Simulation summary

1. Ba3 N2 Sb2 Sr3 in P63/mmc: hybrid DFT (HSE06) calculated E_gap 1.3 eV
2. intermetallic Sc3Cu2Ga in P-3m1, (01-12) facet: DFT (r2SCAN) specific surface energy 1.5 J/m^2
3. O1 S1 Sr1 Zn1 in P63mc: DFT (r2SCAN) largest principal value of the r2SCAN BTE lattice thermal conductivity tensor at room temperature 6.15 W m⁻¹ K⁻¹
4. Be2TeS in I-42d: DFT (r2SCAN) magnetic moment 0.0 μ_B/atom
5. NdNiCl (neodymium nickel chloride) in P-3m1: r2SCAN+rVV10 ρ_calc 5.61 g cm⁻³, energy relative to the most stable decomposition products 28 meV/atom
6. LaGdO2 in R-3m, temperature: 300, mass of: O, mass: 48.0: Boltzmann equation in the hybrid HSE06, with O's mass set to 48 (remark: without scattering by electrons or spins, k-mesh untested; metallic, and in good metals electrons carry most of the heat; the lattice part leaves out scattering by electrons, so may be too high) average lattice thermal conductivity at room temperature from the Boltzmann transport equation (HSE06, mass of one element changed) 12.06 W m⁻¹ K⁻¹, largest principal value of the HSE06 BTE lattice thermal conductivity tensor at room temperature after mass substitution on one element 13.80 W m⁻¹ K⁻¹, HSE06 Boltzmann-transport lattice thermal conductivity κl along the poorest-conducting direction at room temperature after mass substitution on one element 8.58 W m⁻¹ K⁻¹, lattice thermal conductivity anisotropy ratio κ_max/κ_min at room temperature (BTE, HSE06, one element's mass changed) 1.61, average isotopically pure lattice thermal conductivity at room temperature (BTE, HSE06, atomic mass of one element changed) 12.19 W m⁻¹ K⁻¹, lattice thermal conductivity along the a axis at room temperature from the Boltzmann transport equation using HSE06, with the mass of one element altered 13.80 W m⁻¹ K⁻¹
7. Gd3Pd4Si4 (gadolinium palladium silicide) in Immm: DFT (r2SCAN) magnetic moment 0.0 μ_B/atom
8. CaYCuAs2 (calcium yttrium copper arsenide) in P63mc, (11-20) facet: DFT (r2SCAN) IP 4.1 eV
9. Gd5Ru2O12 (gadolinium ruthenium oxide) in C2/m: DFT (r2SCAN) average volume per atom 14 Å^3/atom
10. LiMnSnO4 (lithium manganese tin oxide) in Imma: r2SCAN+U max. atomic moment 3.39 μB, Js 0.00 T, energetic preference for ferromagnetism over the lowest-lying alternative ordering -32 meV per magnetic atom
11. O6 Si1 Sr1 Te1 in P312: DD-RSH-CAM with spin-orbit coupling calculated bandgap difference (lowest direct − fundamental, DD-RSH-CAM) 0.13 eV
12. double perovskite Sr2CaUO6, temperature: 300: DFT-PBEsol largest eigenvalue of the κl tensor at room temperature (Peierls–Boltzmann equation, DFT-PBEsol) 2.92 W m⁻¹ K⁻¹, directionally averaged isotopically pure lattice thermal conductivity κ_lat at room temperature from the Boltzmann transport equation with the PBEsol functional 2.66 W m⁻¹ K⁻¹, PBEsol-BTE ratio of four-phonon to total scattering for heat-transporting modes at room temperature 14.2 %, MFP above which phonons contribute half of κL at room temperature from the Boltzmann transport equation with PBEsol 37.5 nm, a-axis lattice thermal conductivity at room temperature (BTE, PBEsol) 2.87 W m⁻¹ K⁻¹, κL along b at room temperature (BTE, PBEsol) 2.47 W m⁻¹ K⁻¹